{"formula": "GaSb (110) (F4̄3m) with a Na₂Te (111) (Fm3̄m) overlayer, fit 3", "xc": "r2SCAN+rVV10", "work of separation [J/m²]": 0.230, "shortest distance across [Å]": 3.09, "interface dipole [eV]": -0.641}
{"formula": "InGaZnO₄ (112̄0) (R3m)/Al₂O₃ (011̄2) (R3̄c) interface", "xc": "r2SCAN+rVV10 with HSE06 band edges", "valence offset (film less substrate) [eV]": 0.813, "conduction offset (film less substrate) [eV]": -4.40, "observed": "the interface of InGaZnO4 with Al2O3: valence band offset 0.95 eV (InGaZnO4's edge is the higher, film), conduction band offset 2.35 eV (Al2O3's edge is the higher, film)"}
{"formula": "InP (111)B (F4̄3m) with a Hf (0001) (P6₃/mmc) overlayer", "xc": "r2SCAN+rVV10", "remark": "this method failed a lab check: work of separation", "work of separation [J/m²]": 3.44}
{"formula": "Fm-3m K2PtCl6(111) on P63/mmc MoSe2(0001)", "xc": "r2SCAN+rVV10 with HSE06 band edges", "valence offset (film less substrate) [eV]": -2.12, "conduction offset (film less substrate) [eV]": -0.595}
{"formula": "Pnnm RuSb2(010) on I4/mmm Bi2O2Se(112), fit 2", "xc": "r2SCAN+rVV10", "work of separation [J/m²]": 0.574, "shortest distance across [Å]": 2.62, "interface dipole [eV]": 0.838}
{"formula": "Ni(001) on TaN-ended TaN(10−11) (tungsten carbide structure)", "xc": "r2SCAN+rVV10", "work of separation [J/m²]": 4.04, "work of adhesion (at most twice the metal's surface energy) [J/m²]": 4.04, "contact angle [degrees]": 67.3, "spacing [Å]": 1.86}
{"formula": "In₀.₈₇₅Ga₀.₁₂₅As/In₀.₀₆₂₅Al₀.₅Ga₀.₄₃₇₅As₀.₆₈₇₅Sb₀.₃₁₂₅ heterostructure (substrate: InP(001))", "xc": "HSE06 + SOC", "electron barrier from the first layer into the second [eV]": 0.935, "hole barrier from the first layer into the second [eV]": 0.00258, "calculated first layer's gap [eV]": 0.369, "calculated second layer's gap [eV]": 1.31}
{"formula": "YPtSb (110) (F4̄3m) with a MoSi₂ (001) (I4/mmm) overlayer", "xc": "r2SCAN+rVV10", "shortest distance across [Å]": 2.31, "interface dipole [eV]": 0.861}
{"formula": "PtP₂ (100) (Pa3̄) with a MnPt (001) (P4/mmm) overlayer", "xc": "r2SCAN+rVV10", "shortest distance across [Å]": 2.30, "interface dipole [eV]": -1.05}
{"formula": "SrSn (010) (Cmcm) with a TaRu (101) (P4/mmm) overlayer", "xc": "r2SCAN+rVV10", "work of separation [J/m²]": 1.99, "shortest distance across [Å]": 2.87, "contact potential [eV]": 2.61}
{"formula": "I-42d AgGaSe2(101) on I-42d AgAlSe2(101)", "xc": "r2SCAN+rVV10", "work of separation [J/m²]": 1.08, "shortest distance across [Å]": 2.39, "interface dipole [eV]": -0.311}
{"formula": "MoTeSe/PtSeS vdW heterojunction", "xc": "HSE06 with r2SCAN's spin-orbit shift", "calculated lower sheet's gap [eV]": 2.11, "calculated upper sheet's gap [eV]": 1.59}
{"formula": "HfO₂ (100) (P4₂/nmc) with a SrBi₂O₄ (100) (C2/m) overlayer", "xc": "r2SCAN+rVV10", "work of separation [J/m²]": 0.948, "shortest distance across [Å]": 2.18, "interface dipole [eV]": -1.27}
{"formula": "TiAlN₂ (001) (P4/mmm) [rock salt (100)] on a MoSe₂ (0001) (P6₃/mmc) substrate", "xc": "r2SCAN+rVV10 with HSE06 band edges", "remark": "this method failed a lab check: a barrier's change between two metals on one substrate", "electron barrier [eV]": 0.385, "hole barrier [eV]": 1.02}
{"formula": "SrNb₂O₆ (011) (P2₁/c) with a TiAl (110) (P4/mmm) overlayer", "xc": "r2SCAN+rVV10", "remark": "this method failed a lab check: work of separation", "work of separation [J/m²]": 0.838}
{"formula": "C2/c Ta2O5(110) on P-3m1 CaMg2N2(10-11)", "xc": "r2SCAN+rVV10 with HSE06 band edges", "valence offset (film less substrate) [eV]": -2.76, "conduction offset (film less substrate) [eV]": -1.38}
{"formula": "ML WSe₂ contacted by Ti (101̄0)", "xc": "r2SCAN+rVV10", "remark": "the sheet didn't stay whole", "unrelaxed work of separation [J/m²]": 2.14, "spacing [Å]": 2.09, "work function of the contact [eV]": 3.97, "change of vacuum level on adding the sheet [eV]": 0.373}
{"formula": "In₀.₀₆₂₅Ga₀.₉₃₇₅As₀.₇₅P₀.₂₅/In₀.₄₃₇₅Al₀.₅Ga₀.₀₆₂₅As heterostructure (substrate: In₀.₃₇₅Al₀.₆₂₅As(001))", "xc": "HSE06 + SOC", "electron barrier from the first layer into the second [eV]": 0.155, "hole barrier from the first layer into the second [eV]": 0.337, "calculated first layer's gap [eV]": 0.978, "calculated second layer's gap [eV]": 1.47}
{"formula": "PtSe₂/Bi₂Te₃ vdW heterojunction", "xc": "r2SCAN+rVV10", "binding energy [meV/Å²]": 14.8, "spacing [Å]": 3.43, "interface dipole [eV]": 0.110}
{"formula": "Bi₂Ru₂O₇ (111) (Fd3̄m) on an InSe (0001) (P6₃/mmc) substrate", "xc": "r2SCAN+rVV10 with HSE06 band edges", "remark": "this method failed a lab check: a barrier's change between two metals on one substrate", "electron barrier [eV]": -0.305, "hole barrier [eV]": 1.43}
{"formula": "YNi₂ (110) (Fd3̄m) on a Ge (110) (Fd3̄m) substrate", "xc": "r2SCAN+rVV10 with HSE06 band edges", "remark": "this method failed a lab check: a barrier's change between two metals on one substrate", "electron barrier [eV]": 0.768, "hole barrier [eV]": -0.0967}
{"formula": "KOs₂O₆ (potassium osmium oxide)", "sg": "P1̄, No. 2", "xc": "r²SCAN", "density [g/cm³]": 7.70, "energy above competing phases [meV/atom]": -23, "cohesive energy [eV/atom]": 5.13, "states at Fermi level [per eV per atom]": 0.28}
{"formula": "Ga₂AsP (112) (P4̄m2) [zincblende (110)] with a BP (110) (F4̄3m) overlayer", "xc": "r2SCAN+rVV10", "work of separation [J/m²]": 1.53, "shortest distance across [Å]": 2.03, "interface dipole [eV]": 0.735}
{"formula": "Cu₂SiS₃ (010) (Cc) with an Al (111) (Fm3̄m) overlayer", "xc": "r2SCAN+rVV10", "shortest distance across [Å]": 2.39, "interface dipole [eV]": -0.893}